{"formula": "monoclinic O2Zr", "case": "nearest-neighbor Ca_Zr–Ti_Zr pair, charge -1, spin 1/2, about C1 symmetry, nucleus: Zr with 7 O at 2.05 to 2.22 Å, 2.2 Å from the atom with the most spin", "xc": "HSE", "remark": "this charge is never the stable one; the isotropic part is numerically unsure by about 3 MHz; the isotropic part lacks core polarization", "⁹¹Zr isotropic hyperfine coupling constant [MHz]": 6.89}
{"formula": "ordered Hf0.5Zr0.5O2", "sg": "No. 7", "case": "nearest-neighbor F_O–Y_Zr pair, polar orthorhombic phase, Hf and Zr in alternate (001) planes, charge -1, spin 1/2, on the O site with 1 Hf and 2 Zr at a mean 2.11 Å, about C1 symmetry, nucleus: Zr with 7 O at 2.07 to 2.22 Å, 3.33 Å from the atom with the most spin", "xc": "PBEsol on HSE06 geometries", "remark": "hardly checked against measurements for such a metal; this charge is never the stable one; much of the isotropic part may be the PAW potential's error; the isotropic part is numerically unsure by about 3 MHz; the orbital term is left out, and may be large; the isotropic part lacks core polarization", "⁹¹Zr isotropic hyperfine coupling constant [MHz]": 20.9}